DFT results

ScRhInAl4 (P4/mmm) was studied in MS0, where its calculated bandgap energy equals 0.0 eV.
hexagonal RbIn2TlSe4 (rubidium indium thallium selenide) (P-6m2, No. 187) was studied in HSE06, where its calculated bandgap energy equals 1.4 eV.
tetragonal Al2CoCuRu2Ti2 (P-4m2, No. 115) (ordered, space group P-4m2, 33% unlike pairs) was studied in r2SCAN, where its calculated bandgap energy equals 0.0 eV.
tetragonal La2N2Se2Sn (I4/mmm, No. 139) was studied in HSE06, where its calculated bandgap energy equals 1.2 eV.